rhombohedral ordered AgCl₀.₅I₀.₅ [R-3m]
functional: PET-OMat-S (machine-learned potential)
frequency of the lowest Γ-point optical mode (negative values denote imaginary frequencies): -25.08 1/cm

rhombohedral Mg₄GaSb [R-3m]
functional: PET-OMAD-S (machine-learned potential)
frequency of the lowest Γ-point optical mode (negative values denote imaginary frequencies): 69.03 1/cm

tetragonal tungsten digermanide (WGe₂) [I4/mmm]
functional: r2SCAN meta-GGA
frequency of the lowest Γ-point optical mode (negative values denote imaginary frequencies): 168.3 1/cm

tetragonal Ti₂AlCu [P4mm]
functional: PET-OMat-S (machine-learned potential)
frequency of the lowest Γ-point optical mode (negative values denote imaginary frequencies): 152.1 1/cm